Calculated properties

formula  space group  case  method  remark  result
InLiO  P4/mmm  (110) slab, 4.3 Å slab  PW91  -  calculated bandgap energy 0.00 eV
Zr3C2N  P6_322  (10-10) slab, 4.9 Å slab  PBEsol  -  work function φ 3.23 eV
CaSiGe  R3m  Sb atom occupying a Ge lattice site, Sb doping level: 25%  MS2  -  N(E) within ~0.4 eV of E_F 0.325 states/eV per atom
argentic oxide  P4_2/mmc  ε_biaxial = -0.8%, strain plane (001)  PBEsol  doubtful: the average over energy may be far from the value at the Fermi level itself, and can even change the other way  N(E) within ~0.4 eV of E_F 0.489 states/eV per atom
Au4NI  I-4m2  (100) slab, 14.4 Å slab  r²SCAN  -  work function φ 4.29 eV
LiRhF6  R-3  -  PBE  -  maximum spin magnetic moment on a single atom 1.156 μ_B
Ni2P2As3F3  Cm  sheet, 2 layers  LDA  doubtful  work function φ 4.92 eV
MgAl2  P-3m1  (10-11) surface, 5.1 Å film  EAM (force field)  -  γ_surf 0.74 J/m²
ordered Hf0.5Ti0.5S0.5Se1.5  P3m1  neutral S monovacancy, 24-atom supercell  PBE+D3(BJ)  -  average outward breathing displacement of the defect's nearest neighbours 0.012 Å; maximum displacement of a host atom from its unrelaxed position 0.034 Å
SrAl2Si2  P-3m1  (10-11) surface, 6.5 Å film  PBEsol  doubtful: the gap is so narrow that the bands may be crossed or inverted  calculated E_g^dir 0.146 eV
Mn3Sn  P6_3/mmc  (0001) slab, 6.4 Å slab  PBE  -  net magnetization 1.50 μB per atom
GaAlInP3  P3m1  Hg atom occupying an Al lattice site, 1/4 substitution  r²SCAN  -  substitution energy E_sub 2.52 eV